Simulation summary

PBEsol predicts that an As_{O} center in β-Ga₂O₃ (threefold-coordinated O site (two tetrahedral Ga neighbors), +1 charge state) has a minimum arsenic–oxygen separation r_min of 1.95 Å, a k_stretch(As–O) for the nearest O of 7.8 eV/Å², a d(As–Ga) for the 2 closest Ga atoms of 2.28 Å, a force constant k of the As–Ga stretch (2 nearest Ga atoms) of 12.9 eV/Å², a distance between As and its 3rd closest Ga neighbor of 2.30 Å and an As–Ga bond-stretching force constant k (3rd closest Ga atom) of 12.1 eV/Å².